First-principles data

Hf₃Pd₂In₃ (P6̄2m) by PET-MAD-S 1.6 (machine-learned potential) → elastic constant C44 78.99 GPa, Poisson's ratio (Hill) 0.285, speed of sound (longitudinal, polycrystalline) 4.091 km s⁻¹, polycrystalline shear wave velocity 2.245 km s⁻¹, ΘD (elastic) 275.1 K
LiLuRhSb (F4̄3m) by PBEsol → elastic constant C44 77.19 GPa, Poisson's ratio (Hill) 0.279, speed of sound (longitudinal, polycrystalline) 4.385 km s⁻¹, polycrystalline shear wave velocity 2.429 km s⁻¹, ΘD (elastic) 313.2 K
Tl₂AsBi (I4̄2d) by SevenNet-0 (machine-learned potential) → elastic constant C44 4.09 GPa, Poisson's ratio (Hill) 0.450
Au₃Sn₄ (R3̄m) by SevenNet-l3i5 (machine-learned potential) → elastic constant C44 8.42 GPa, Poisson's ratio (Hill) 0.445, speed of sound (longitudinal, polycrystalline) 2.586 km s⁻¹, polycrystalline shear wave velocity 0.813 km s⁻¹, ΘD (elastic) 94.20 K
CaPbY₄O₈ (F4̄3m) by r2SCAN → elastic constant C44 44.20 GPa, Poisson's ratio (Hill) 0.351, speed of sound (longitudinal, polycrystalline) 5.684 km s⁻¹, polycrystalline shear wave velocity 2.720 km s⁻¹, ΘD (elastic) 358.7 K
Au₃Pd (I4/mmm) by SevenNet-0 (machine-learned potential) → elastic constant C44 26.81 GPa, Poisson's ratio (Hill) 0.432, speed of sound (longitudinal, polycrystalline) 3.200 km s⁻¹, polycrystalline shear wave velocity 1.106 km s⁻¹, ΘD (elastic) 144.4 K
ScMn2Sn2 (I4/mmm) by MACE-MPA-0 (machine-learned potential) (remark: not the ground state) → elastic constant C44 44.47 GPa, Poisson's ratio (Hill) 0.373
ReIr₈ (I4/mmm) by PET-OMat-S (machine-learned potential) → elastic constant C44 253.8 GPa, Poisson's ratio (Hill) 0.241, speed of sound (longitudinal, polycrystalline) 5.286 km s⁻¹, polycrystalline shear wave velocity 3.089 km s⁻¹, ΘD (elastic) 417.7 K
Cd₂Hg₆S₅Se₃ (P3m1) by PET-OMat-S+D3(BJ) (machine-learned potential) → elastic constant C44 13.02 GPa, Poisson's ratio (Hill) 0.370, speed of sound (longitudinal, polycrystalline) 3.220 km s⁻¹, polycrystalline shear wave velocity 1.463 km s⁻¹, ΘD (elastic) 163.5 K
MgMnSe₂ (P4̄m2) by PET-OMat-S (machine-learned potential) → elastic constant C44 19.05 GPa, Poisson's ratio (Hill) 0.366, speed of sound (longitudinal, polycrystalline) 4.115 km s⁻¹, polycrystalline shear wave velocity 1.894 km s⁻¹, ΘD (elastic) 213.8 K
Ta3Mo5 (R32) by EAM (force field) → elastic constant C44 104.3 GPa, Poisson's ratio (Hill) 0.325, speed of sound (longitudinal, polycrystalline) 5.102 km s⁻¹, polycrystalline shear wave velocity 2.599 km s⁻¹, ΘD (elastic) 336.3 K
Sc3Ir2Ag3 (P-62m) by SevenNet-l3i5 (machine-learned potential) → elastic constant C44 31.50 GPa, Poisson's ratio (Hill) 0.363, speed of sound (longitudinal, polycrystalline) 4.123 km s⁻¹, polycrystalline shear wave velocity 1.914 km s⁻¹, ΘD (elastic) 240.7 K